Computed values

We ran r2SCAN on C2 Hf1 Si1 (P6₃mc, #186) and found that its formation energy per atom is -0.19 eV/atom.

We ran AM05 on Al1 Pd1 (R-3m, #166) and found that its formation energy per atom is -0.73 eV/atom. In experiments on Al1 Pd1 (phase not stated), the formation enthalpy is -39 kcal/mol (298 K).

When Ag1 In1 Se2 (R3m, #160) is calculated with LDA, the formation energy per atom is -0.26 eV/atom. In the lab, Ag1 In1 Se2 (I-42d) shows a formation enthalpy of -241.8 kJ/mol, or -0.6265 eV/atom.

We ran PBEsol+D3(BJ) on Au4 O1 S1 (P-43m, #215) and found that its formation energy per atom is 0.25 eV/atom.